Computed values

| crystal | space group | case | method | remark | net spin magnetization integrated over the cell [Bohr magnetons] | largest single-site spin moment (m_max) [Bohr magnetons] |
|---|---|---|---|---|---|---|
| zircon-type lutetium orthovanadate | - | Cd replacing Lu (Cd_Lu), 1/8 substitution | PBEsol | - | 0.947 | 0.056 |
| KHgC₂N₂I | Cmcm | neutral I on the Hg site (I_Hg), 28-atom supercell | PBEsol | doubtful | 0.090 | 0.016 |
| tin disulfide | C2/m | Bi replacing S (Bi_S), 1/24 substitution | r²SCAN+rVV10 | - | 1 | 0.432 |
| ordered Ga₀.₂₅Al₀.₇₅N | P4̄m2 | Cd replacing Al (Cd_Al) (site 2 of 2), 1/24 substitution | r²SCAN+D3(BJ) | - | 1 | 0.166 |